Calculated properties

[HSE06-D3(BJ)//r²SCAN+rVV10] hydroxylated m-HfO2(-111) (2.3 terminal OH/nm², 2.3 bridging OH/nm²), reaction Ru(EtCp)2 → Ru(EtCp)* + EtCp* (Ru(EtCp)2 = bis(ethylcyclopentadienyl)ruthenium), 1.31 nm² periodic slab model (remark: not checked against measurements): reaction energy with the products still adsorbed and the surface annealed, referenced to the separated reactants = 0.52 eV
[r²SCAN+rVV10] clean Cu(100), reaction Ru(tmm)(CO)3 → Ru(tmm)(CO)2* + CO* (Ru(tmm)(CO)3 = tricarbonyl(trimethylenemethane)ruthenium) at a full inhibitor layer of butanethiol (bound by BuSH → C4H9S* + ½ H2; 5.9 per nm²), less one molecule per cell,, 1.01 nm² periodic slab model (remark: not checked against measurements; a product has no bond to the surface, and might desorb; the reference layer relaxed to a lower form): reaction energy from the separated reactants to the adsorbed products = 1.37 eV
[optB88-vdW//r²SCAN+rVV10] clean W(110), reaction Hf(NMe2)4 → Hf(NMe2)3* + NMe2* (Hf(NMe2)4 = tetrakis(dimethylamido)hafnium) at a full inhibitor layer of diethyl disulfide (bound by Et2S2 → 2 C2H5S*; 2.7 per nm²), 1.48 nm² periodic slab model (remark: not checked against measurements; a product has no bond to the surface, and might desorb; includes a rearrangement of the surface; the inhibitors move aside, over an unknown barrier): reaction energy from the separated reactants to the adsorbed products = -0.07 eV
[optB88-vdW//r²SCAN+rVV10] amorphous MoO3 with 4.1 OH per nm² (a model of molybdenum's native oxide), carrying the product of Ru(cymene)(chd) → Ru(cymene)* + chd, reaction Ru(cymene)* + H2 → Ru(H2)* + cymene, 1.46 nm² cell (remark: not checked against measurements; a structure isn't fully relaxed; its electronic state is in doubt; one patch of a glass that a learned potential made; the precursor's own reaction is doubtful): reaction energy from the separated reactants to the separated products = 1.60 eV
[optB88-vdW//r²SCAN+rVV10] clean Ru(0001), reaction [C6H5N]H* + Rh(acac)3 → [C6H5N]Rh(acac)2* + Hacac (Rh(acac)3 = tris(acetylacetonato)rhodium) at a full inhibitor layer of aniline (bound by aniline → C6H6N* + ½ H2; 1.9 per nm²), 1.57 nm² periodic slab model (remark: not checked against measurements): reaction energy from the separated reactants to the adsorbed products = -0.20 eV, reaction energy from the separated reactants to the separated products = 0.56 eV
[optB88-vdW//r²SCAN+rVV10] Cu2O(100) with 5.6 bridging OH per nm² (a model of copper's native oxide), carrying the product of Mo(C6H6)2 → C12H11Mo* + H* (by C-H scission), reaction Mo(C6H6)(C6H5)* + H2 → Mo(C6H5)(H2)* + C6H6 (with the co-reactant's H-H bond parted), 1.43 nm² periodic slab model (remark: not checked against measurements; the precursor's own reaction is doubtful): reaction energy from the separated reactants to the separated products = 1.41 eV
[optB88-vdW//r²SCAN+rVV10] 2×1 reconstruction of Si(100) with one OH and one H coadsorbed on each dimer and OH at the same end of every dimer in a row, reaction O-H* + HfCl4 → O-HfCl3* + HCl at a full inhibitor layer of (dimethylamino)trimethylsilane (bound by SiMe3(NMe2) + H* → SiC3H9* + C2H7N; 3.4 per nm²), less one molecule per cell,, 1.18 nm² periodic slab model (remark: not checked against measurements): reaction energy from the separated reactants to the separated products = -0.60 eV
[r²SCAN+rVV10] clean Ta(110), reaction MoCl5 → MoCl4* + Cl* at a full inhibitor layer of aniline (bound by aniline → C6H6N* + ½ H2; 2.4 per nm²), 1.23 nm² periodic slab model (remark: not checked against measurements; a product has no bond to the surface, and might desorb): reaction energy from the separated reactants to the adsorbed products = -2.72 eV